[Zr(CH4N2O)(OH)4(H2O)] in aqueous solution, octahedral, singlet, ligand bound by 1 carbonyl O; ligand, in any protonation state: urea
functional: B3LYP-D4/C-PCM with 12 explicit outer waters
mean bond length from Zr to the ligand's carbonyl O: 2.305 Å
mean Zr–OH bond distance: 2.049 Å
Zr–water bond distance (avg.): 2.330 Å
count of donated hydrogen bonds to outer-sphere water: 7
hydrogen-bond number NHB (donor: outer waters, acceptor: solute): 5